{"compound": "Si(111) slab whose topmost Si atoms each carry one H", "system": "reaction Si-H* + BCl3 → Si-BCl2* + HCl (ligand exchange on a hydrogen-ended surface), slab area 1.15 nm² per cell", "method": "HSE06-D3(BJ)//r²SCAN+rVV10", "remark": "not checked against measurements", "adsorption energy before reaction (negative if bound) [eV]": -0.34, "reaction energy (from the separated reactants to the separated products) [eV]": 0.47, "reaction energy (from the separated reactants to the adsorbed products, before desorption) [eV]": 0.29, "desorption energy of the gaseous product [eV]": 0.18}
{"compound": "amorphous InGaZnO4", "system": "H atom (of a hydroxyl; nearest O at 0.974 and 2.32 Å; its O has Ga at 1.88 Å (which has 4 O), Zn at 2.09 Å (5 O), Zn at 2.25 Å (5 O)) at interstitial H (charge +1; as a hydroxyl; nearest metals Ga at 2.4 Å, Zn at 2.5 Å, Zn at 2.7 Å, Zn at 2.8 Å and Ga at 3.0 Å)", "method": "DFT (r2SCAN)", "remark": "such values missed their lab check, which had only other elements; a learned potential made the glass", "quadrupole coupling C_Q of ²H [MHz]": 0.272, "field-gradient asymmetry η": 0.05}
{"compound": "freestanding ZrO₂ membrane with (111) faces and 3 cation layers, derived from the centrosymmetric Pbcn polymorph", "system": "pristine surface, indexed using lattice parameters 5.0, 5.6 and 5.2 Å", "method": "r²SCAN on r²SCAN+rVV10 geometries", "remark": "not checked against measurements", "energy of the crystal that it was cut from relative to the bulk monoclinic (P21/c) phase [meV per cation]": 125.9}
{"compound": "bare (110) face of tungsten", "system": "reaction [C4H11OSi]* + Hf(NMe2)4 → NMe2* + [C4H11OSi]Hf(NMe2)3* (Hf(NMe2)4 = tetrakis(dimethylamido)hafnium) at a full inhibitor layer of methoxytrimethylsilane (bound by SiMe3(OMe) → SiC4H11O* + ½ H2; 2.7 per nm²), simulation cell cross-section 1.48 nm²", "method": "r²SCAN+rVV10", "remark": "an unconfirmed saddle", "reacting Hf-O distance at the transition state [Å]": 2.25, "reacting Hf-N distance at the transition state [Å]": 2.92, "reacting N-W distance at the transition state [Å]": 3.22}
{"compound": "clean monoclinic HfO₂(-111) surface", "system": "Zn atom (bonded to 2 C, and to 2 O of the surface) of intact adsorbed ZnEt2, surface concentration Γ = 0.76 nm⁻²", "method": "PBEsol ΔSCF on r²SCAN+rVV10 geometries", "remark": "not checked against measurements", "core-level Zn 2p3/2 binding-energy shift (relative to Zn bonded to 2 C in gaseous ZnEt2) [eV]": -2.02}
{"compound": "bare (111) face of copper", "system": "RuO4 adsorbed, simulation cell cross-section 0.88 nm²", "method": "r²SCAN+rVV10", "shortest distance from the molecule's O to the surface's Cu [Å]": 1.97, "elongation of the molecule's most stretched Ru-O bond on adsorption [%]": 14, "net Bader charge of the adsorbed molecule [e]": -1.94}
{"compound": "hydrogenation of the surface acac ligand to Hacac* by H₂O*, leaving OH*, on Mo(321)", "system": "Hacac: acetylacetone (enol), acac: acetylacetonate", "method": "harmonic transition-state theory on r²SCAN+rVV10//rev-vdW-DF2", "remark": "the same calculation in rev-vdW-DF2 missed its lab check on barriers", "log10 of the forward rate constant in s⁻¹ (200 °C, per site at unit coverages)": 8.6, "log10 of the forward rate constant in s⁻¹ (300 °C, per site at unit coverages)": 9.2, "log10 of the forward rate constant in s⁻¹ (400 °C, per site at unit coverages)": 9.6, "log10 of the backward rate constant in s⁻¹ (300 °C, per site at unit coverages)": 5.0}
{"compound": "bare (0001) face of ruthenium", "system": "reaction CCTBA → Co2(CO)6* + C6H10* (CCTBA = dicobalt hexacarbonyl tert-butylacetylene), simulation cell cross-section 1.01 nm²", "method": "rev-vdW-DF2//r²SCAN+rVV10", "remark": "not checked against measurements; other bonds change too", "reaction energy (from the separated reactants to the adsorbed products, with the surface annealed) [eV]": -6.57}
{"compound": "surface product of MoCl₅ + N-H* → N-MoCl₄* + HCl on a-Si₃N₄ with 4.3 NH₂ and 4.3 NH sites per square nanometer", "system": "reaction MoCl4* + H2 → MoHCl3* + HCl, 1.16 nm² surface unit cell, gas-phase pressure of 10 Pa", "method": "transition-state theory on HSE06-D3(BJ)//r²SCAN+rVV10", "remark": "not checked against measurements; its edge-sharing tetrahedra may be unusually reactive; one patch of a glass that a learned potential made; the adsorbed by-product has given its proton to another atom; the precursor's own reaction is doubtful; the slab has a lower form", "log10 of the reverse rate constant in s⁻¹ (250 °C)": 8.5}
{"compound": "zinc-blende AlP", "space_group": "F-43m", "system": "Na on Al's site", "method": "hybrid DFT (HSE06)", "zero phonon line (electron capture at charge -1) [eV]": 1.12, "relaxation energy (electron capture at charge -1) [eV]": 0.30, "mean phonon energy (electron capture at charge -1) [meV]": 40, "lower bound on the Huang Rhys factor (electron capture at charge -1)": 7.5, "classical barrier to nonradiative capture (electron capture at charge -1) [eV]": 0.57, "emission peak if radiative (electron capture at charge -1) [eV]": 0.82}
{"compound": "BCl₃ adsorbed on the α-cristobalite SiO₂ (101) surface with 2.4 OSiMe3 nm⁻² and 2.4 OH nm⁻²", "system": "adsorbed as the whole molecule, 0.61 per square nanometre", "method": "RPBE-D3//r²SCAN+rVV10", "remark": "not checked against measurements; distant slab atoms move, so it may depend on the cell's size; one of several forms of this termination; at best metastable, as a reacted form is lower in r2SCAN+rVV10", "adsorption energy (negative if bound) [eV]": -0.20}
{"compound": "the gas-phase ion-pair formation e⁻ + HfCl3(OCH2CF3) → HfCl2(OCH2CF3)⁺ (rearranged) + Cl⁻ + e⁻", "method": "B2GP-PLYP-D3(BJ)//ωB97X-D3(BJ)", "remark": "not checked against measurements", "thermochemical threshold energy at 0 K [eV]": 8.46}